DFT results

diamond cubic Si in Fd-3m, Bi on Si's site next to interstitial Si, charge 0, spin 1/2, about Cs symmetry, nucleus: Si with 4 Si at 2.33 to 2.41 Å, 3.22 Å from the atom with the most spin, mean of 2 alike; DD-PBE0 on HSE06 geometries (remark: the isotropic part lacks core polarization); Si-29 contact hyperfine constant: -19.1 MHz; axial component b of the ²⁹Si hyperfine tensor (A∥ = a + 2b): -0.76 MHz
zinc-blende Si$_{0.5}$Ge$_{0.5}$ in F$\bar{4}$3m, manganese dopant on a silicon site ($\mathrm{Mn_{Si}}$), an ordered alloy, charge +1, spin 1, about Td symmetry, nucleus: Si with 4 Ge at 2.40 Å, 5.55 Å from the atom with the most spin, mean of 6 alike; DD-PBE0 on HSE06 geometries (remark: may be spin-contaminated; the isotropic part lacks core polarization); Si-29 contact hyperfine constant: -0.59 MHz; axial component b of the ²⁹Si hyperfine tensor (A∥ = a + 2b): -0.25 MHz
4H-silicon carbide in P6$_{3}$mc, phosphorus dopant on a silicon site complexed with a boron dopant on a carbon site ($\mathrm{P_{Si}}$–$\mathrm{B_{C}}$), 4H polytype, charge +1, spin 1/2, on the quasi-cubic site of C and the quasi-cubic site of Si, about C1 symmetry, nucleus: Si with 3 C at 1.87 to 1.91 Å and 1 B at 2.00 Å, 2.0 Å from the atom with the most spin; PBEsol on HSE06 geometries (remark: the isotropic part lacks core polarization); Si-29 contact hyperfine constant: -4.26 MHz; axial component b of the ²⁹Si hyperfine tensor (A∥ = a + 2b): -8.40 MHz
β-silicon nitride, vanadium dopant on a silicon site, charge -1, spin 1, about Cs symmetry, nucleus: Si with 4 N at 1.67 to 1.75 Å, 2.96 Å from the atom with the most spin, mean of 2 alike; DD-PBE0 on HSE06 geometries (remark: the isotropic part lacks core polarization); Si-29 contact hyperfine constant: -10.2 MHz; axial component b of the ²⁹Si hyperfine tensor (A∥ = a + 2b): -0.79 MHz
alpha-quartz silica in P3$_{2}$21, potassium in an interstitial position complexed with a carbon dopant on a silicon site ($\mathrm{K_{i}}$–$\mathrm{C_{Si}}$), charge 0, spin 1/2, about C1 symmetry, nucleus: Si with 4 O at 1.60 to 1.64 Å, 2.67 Å from the atom with the most spin; PBEsol on HSE06 geometries (remark: the isotropic part lacks core polarization); Si-29 contact hyperfine constant: -15.9 MHz; axial component b of the ²⁹Si hyperfine tensor (A∥ = a + 2b): -2.01 MHz
HfSiO$_{4}$ (hafnium silicate) in I4$_{1}$/amd, hydrogen in an interstitial position complexed with an yttrium dopant on a hafnium site ($\mathrm{H_{i}}$–$\mathrm{Y_{Hf}}$), charge -1, spin 1/2, about C1 symmetry, nucleus: Si with 4 O at 1.62 to 1.65 Å, 1.87 Å from the atom with the most spin; DFT-HSE06 (remark: this charge is never the stable one; the isotropic part lacks core polarization); Si-29 contact hyperfine constant: 28.0 MHz; axial component b of the ²⁹Si hyperfine tensor (A∥ = a + 2b): -1.70 MHz